DFT results

trigonal Hf$_2$S$_2$TeSe [No. 156] by PBE+D3(BJ) -> formation energy from the elements -1.4 eV per atom
tetragonal Ba$_4$BiSb [No. 107], periodic 1/1 multilayer by DFT-r2SCAN -> DOS within ~0.4 eV of E$_F$ 0.543 states/eV per atom